Simulation summary

At the HSE06 level, ErAl3B4O12 (R32) (remark: doubtful) shows a theoretical largest gap near E_F of 5.715 eV and a theoretical HOMO-LUMO energy gap ΔE_HL of 5.715 eV.
At the HSE12s level, Ti7BiGa4N4 (P-3m1) (far pair) (remark: doubtful: it includes the strain energy of another functional's geometry) shows a pair association energy (negative favors association) of 0.115 eV.
At the r²SCAN+rVV10 level, N substituting for O (site 1 of 3) in YGaO3 (C2/c) (1 in 24) shows a theoretical HOMO-LUMO energy gap ΔE_HL of 1.461 eV.
According to HISS, the (110) face of Ag₅Au (P4/mmm, #123) (film thickness 4.1 Å) has an electron work function of 4.5 eV.
At the HSE06 level, MgSbSe₂Br (C2/m, #12) shows a theoretical minimum direct band gap of 2.317 eV and a m_h* (harmonic average over directions) of 1.677 m₀.
According to r²SCAN+SOC, phosphorus substituting for carbon in GaTa₂C MAX phase (P6₃/mmc, #194) (site fraction 1/8) has an electronic density of states near the Fermi level (within about 0.4 eV) of 0.389 states/eV per atom.
According to r²SCAN+D3(BJ)-ATM, the (100) face of ZnLiFrPo₂ (I4̄m2, #119) (film thickness 4.6 Å) has an electron affinity of 3.0 eV.
At the optB88-vdW level, cadmium substituting for indium in InAuMg (F4̄3m, #216) (site fraction 1/16) (remark: doubtful) shows an electronic density of states near the Fermi level (within about 0.4 eV) of 0.428 states/eV per atom.
At the PBEsol level, B1 neodymium phosphide shows a lattice parameter a of 5.776 Å, a density of 6.041 g/cm3, an avg. NN distance r_NN of 2.888 Å and a minimum interatomic distance of 2.888 Å. Experimentally, NdP (Fm-3m) has a = 5.84 Å (rock salt) and a density of 5.94 g/cm³ (X-ray).
At the vdW-DF3-opt2 level, AuSnBi (F-43m) (remark: doubtful: it includes the strain energy of another functional's geometry) shows a formation energy of -0.1 eV per atom.
At the PBEsol level, bromine substituting for oxygen (1-fold site) in shcherbinaite (vanadium pentoxide) (site fraction 1/20) shows a theoretical largest gap near E_F of 1.825 eV and a theoretical HOMO-LUMO energy gap ΔE_HL of 0.000 eV. In experiments on undoped V2O5 (Pmmn), the band gap is 2.3 eV.
At the PBEsol+DMFT level, RhAsTe (P213) shows a maximum long-time d-shell magnetic moment in the paramagnetic phase of 0.035 μB and an instantaneous d-shell moment (maximum over sites) of 1.158 μB.